Computed values

At the LDA level, a freestanding sheet of MnTa2S6 (C2/m, #12) (2 monolayers) shows a work function φ of 5.72 eV.
According to HSE, the (110) MgCd4O5 surface (I4/mmm, #139) (t_film = 9.3 Å) has a calculated minimum direct band gap of 1.650 eV.
According to HSE12s, the (100) ScRhSi3 surface (Cmmm, #65) (t_film = 7.8 Å) has a work function φ of 4.68 eV.
According to r2SCAN+rVV10, neutral silicon on the nickel site (site 2 of 5) in CoNi5Si6 (Pmm2, #25) (48-atom cell, chemical potentials of the pure elements) (remark: doubtful: it includes the strain energy of another functional's geometry) has a formation energy E_f of 3.32 eV.